Computed values

## Ti2V4O9 in P-3c1, trigonal
r2SCAN results
energy of formation: -2.9 eV per atom

## Bi8PtSi7O28 in P1, triclinic
r2SCAN results
energy of formation: -2.0 eV per atom